Calculated properties

Calculations on MnCoP (Pnma, orthorhombic) with MS2 yield a D(E) averaged from about 0.4 eV below to about 0.4 eV above EF of 0.344 states/eV per atom, a spin polarization near the Fermi level of -17.32 % and a highest spin moment of any atom of 2.743 μB.

Calculations on spinel LiTi2O4 (+4.5% biaxial strain in the (001) plane) with DFT-r2SCAN yield a D(E) averaged from about 0.4 eV below to about 0.4 eV above EF of 0.351 states/eV per atom.

With DFT-PBE, we obtain for Ti2WMoS8 (P3m1, trigonal) a D(E) averaged from about 0.4 eV below to about 0.4 eV above EF of 0.201 states/eV per atom.

Calculations on SrZrRu6Si4 (P6/mmm, hexagonal) with DFT-PBEsol yield a D(E) averaged from about 0.4 eV below to about 0.4 eV above EF of 0.833 states/eV per atom.

With DFT (LDA), we obtain for Au4In7Sb (Amm2, orthorhombic) (at 1 GPa) a D(E) averaged from about 0.4 eV below to about 0.4 eV above EF of 0.310 states/eV per atom.

Calculations on AlBP2 (C2/m, monoclinic) with DFT (LDA) yield a D(E) averaged from about 0.4 eV below to about 0.4 eV above EF of 0.086 states/eV per atom.

With DFT-r2SCAN, we obtain for WMo2VS8 (Imm2, orthorhombic) (-2.4% biaxial strain in the (010) plane) a D(E) averaged from about 0.4 eV below to about 0.4 eV above EF of 0.236 states/eV per atom.

With DFT-PBE, we obtain for a 2D form of TiTe2 a D(E) averaged from about 0.4 eV below to about 0.4 eV above EF of 0.489 states/eV per atom.

Calculations on ordered Co2Si0.25Ge0.75 (P-6m2, hexagonal) (at 5 GPa) with WC yield a D(E) averaged from about 0.4 eV below to about 0.4 eV above EF of 1.216 states/eV per atom.

With DFT-PBE, we obtain for Co3NiSi8 (C2/m, monoclinic) a D(E) averaged from about 0.4 eV below to about 0.4 eV above EF of 0.265 states/eV per atom.

With DFT-PBEsol, we obtain for CoNiSi4 (C2/m) (remark: doubtful: the average over energy may be far from the value at the Fermi level itself, and can even change the other way) a D(E) averaged from about 0.4 eV below to about 0.4 eV above EF of 0.176 states/eV per atom.

With DFT-PBEsol, we obtain for Pd4Au3Ag2In3 (P-3m1) (at 3 GPa) a D(E) averaged from about 0.4 eV below to about 0.4 eV above EF of 0.327 states/eV per atom.